GaN channel with an a-La0.6Y0.4O1.5 dielectric by DFT-r2SCAN (remark: a learned potential made the glass) => insulator density 5.684 g/cc, optical permittivity of the dielectric 4.064
Ca0.5Pb0.5HfO3/KTa0.75Sb0.25O3 interface, pseudomorphic on Ca0.5Pb0.5HfO3(001) by a dielectric-dependent hybrid+SOC => VBM of Ca0.5Pb0.5HfO3 relative to KTa0.75Sb0.25O3 0.990 eV, calculated band gap Eg of Ca0.5Pb0.5HfO3 4.387 eV, calculated band gap Eg of KTa0.75Sb0.25O3 3.971 eV
PtPb4 on 6H-SiC(0001) by r2SCAN with HSE06 band edges (remark: this method failed its lab check) => Ec − EF at the interface 1.17 eV, EF − Ev at the interface 1.74 eV
Pnma MoO3(100) on P-3m1 CaZn2P2(10-11) by r2SCAN+rVV10 with HSE06 band edges => VBM of MoO3 relative to CaZn2P2 -3.05 eV, CBM of MoO3 relative to CaZn2P2 -1.34 eV
MgS0.25Se0.625Te0.125/MgS0.125Se0.75Te0.125 interface, pseudomorphic on InP(001) by HSE06+SOC => CBM of MgS0.125Se0.75Te0.125 relative to MgS0.25Se0.625Te0.125 -0.004 eV, VBM of MgS0.25Se0.625Te0.125 relative to MgS0.125Se0.75Te0.125 -0.049 eV, calculated band gap Eg of MgS0.25Se0.625Te0.125 3.125 eV, calculated band gap Eg of MgS0.125Se0.75Te0.125 3.071 eV
Mo8P5/Ge(110) Schottky contact by r2SCAN with HSE06 band edges (remark: this method failed its lab check) => Ec − EF at the interface 0.54 eV, EF − Ev at the interface 0.11 eV
largely disordered HfNi on a-Al2O3, with 2 interfacial O atoms per nm² by DFT-r2SCAN (remark: a learned potential made the glass) => work function of the separated electrode 4.039 eV, W_sep (unrelaxed) 4.007 J/m2
Y3Au2 on SiGe(110) by DFT-r2SCAN => interfacial energy -0.69 J/m2